[MACE-MPA-0 (machine-learned potential)] Cu3NiTe3Se (R3m): VRH shear modulus G = 9.02 GPa, isotropic Young's modulus in the Voigt–Reuss–Hill (VRH) scheme = 23.20 GPa, frequency of the highest optical mode at Γ in the computed cell = 200.2 cm-1, mixing enthalpy with respect to P-43m Cu3NiTe4 and P-43m Cu3NiSe4 = -7.244 meV per atom, Poisson's ratio (Voigt–Reuss–Hill average) = 0.286, longitudinal wave speed cL in a polycrystal = 2.232 km/s
[PET-OMat-S (machine-learned potential)] Y3Ru2Ni (P4/mmm): VRH shear modulus G = 39.00 GPa, isotropic Young's modulus in the Voigt–Reuss–Hill (VRH) scheme = 103.3 GPa, elastic constant C11 = 180.3 GPa, elastic constant C12 = 56.92 GPa, elastic constant C13 = 63.48 GPa, elastic constant C33 = 158.1 GPa
[PET-MAD-S 1.6 (machine-learned potential)] Ba2SrCaS4 (P2/m): VRH shear modulus G = 31.89 GPa, isotropic Young's modulus in the Voigt–Reuss–Hill (VRH) scheme = 79.06 GPa, Poisson's ratio (Voigt–Reuss–Hill average) = 0.239
[MACE-MPA-0 (machine-learned potential)] SrCuZnGe2 (P4/nmm): VRH shear modulus G = 22.80 GPa, isotropic Young's modulus in the Voigt–Reuss–Hill (VRH) scheme = 60.60 GPa, elastic constant C11 = 97.88 GPa, elastic constant C12 = 27.16 GPa, elastic constant C13 = 45.54 GPa, elastic constant C33 = 102.1 GPa
[SevenNet-l3i5 (machine-learned potential)] ZrTi7O4 (P3m1): VRH shear modulus G = 90.88 GPa, isotropic Young's modulus in the Voigt–Reuss–Hill (VRH) scheme = 235.0 GPa, frequency of the highest optical mode at Γ in the computed cell = 463.5 cm-1, mixing enthalpy with respect to P-3m1 Ti2O and P-3m1 Zr2O = 0.030 meV per atom, Poisson's ratio (Voigt–Reuss–Hill average) = 0.293, longitudinal wave speed cL in a polycrystal = 7.624 km/s
[PET-OMat-S (machine-learned potential)] PtSnSe (Pca2_1): VRH shear modulus G = 49.23 GPa, isotropic Young's modulus in the Voigt–Reuss–Hill (VRH) scheme = 127.6 GPa, Poisson's ratio (Voigt–Reuss–Hill average) = 0.296, longitudinal wave speed cL in a polycrystal = 4.093 km/s, transverse elastic wave velocity in the polycrystal = 2.203 km/s, elastic Debye temperature θD = 263.6 K
[PET-MAD-S 1.6 (machine-learned potential)] Na2CuAs (Cmcm): VRH shear modulus G = 19.73 GPa, isotropic Young's modulus in the Voigt–Reuss–Hill (VRH) scheme = 49.11 GPa, Poisson's ratio (Voigt–Reuss–Hill average) = 0.244, longitudinal wave speed cL in a polycrystal = 3.960 km/s, transverse elastic wave velocity in the polycrystal = 2.304 km/s, elastic Debye temperature θD = 277.6 K
[MACE-MPA-0 (machine-learned potential)] YAlO2S (P4mm): VRH shear modulus G = 71.01 GPa, isotropic Young's modulus in the Voigt–Reuss–Hill (VRH) scheme = 179.1 GPa, elastic constant C11 = 249.7 GPa, elastic constant C12 = 102.5 GPa, elastic constant C13 = 62.88 GPa, elastic constant C33 = 190.2 GPa
[MACE-MPA-0 (machine-learned potential)] Pd7Ni5 (C2/m): VRH shear modulus G = 58.41 GPa, isotropic Young's modulus in the Voigt–Reuss–Hill (VRH) scheme = 157.2 GPa, Poisson's ratio (Voigt–Reuss–Hill average) = 0.345, longitudinal wave speed cL in a polycrystal = 4.853 km/s, transverse elastic wave velocity in the polycrystal = 2.358 km/s, elastic Debye temperature θD = 329.9 K
[MACE-MPA-0 (machine-learned potential)] La4NP2Sb (Cmcm): VRH shear modulus G = 32.59 GPa, isotropic Young's modulus in the Voigt–Reuss–Hill (VRH) scheme = 82.66 GPa, frequency of the highest optical mode at Γ in the computed cell = 394.7 cm-1, Poisson's ratio (Voigt–Reuss–Hill average) = 0.268, longitudinal wave speed cL in a polycrystal = 4.318 km/s, transverse elastic wave velocity in the polycrystal = 2.431 km/s
[MACE-MPA-0 (machine-learned potential)] Sr5CaO6 (C2/m): VRH shear modulus G = 58.31 GPa, isotropic Young's modulus in the Voigt–Reuss–Hill (VRH) scheme = 143.2 GPa, Poisson's ratio (Voigt–Reuss–Hill average) = 0.228, longitudinal wave speed cL in a polycrystal = 5.950 km/s, transverse elastic wave velocity in the polycrystal = 3.531 km/s, elastic Debye temperature θD = 452.9 K
[MACE-MPA-0 (machine-learned potential)] Ir4Co6NiPtAl4 (Fmmm): VRH shear modulus G = 65.80 GPa, isotropic Young's modulus in the Voigt–Reuss–Hill (VRH) scheme = 177.3 GPa, frequency of the highest optical mode at Γ in the computed cell = 306.3 cm-1, mixing enthalpy with respect to Pmmm Ir2Co3NiAl2 and Pmmm Ir2Co3PtAl2 = 4.731 meV per atom, Poisson's ratio (Voigt–Reuss–Hill average) = 0.348, longitudinal wave speed cL in a polycrystal = 4.842 km/s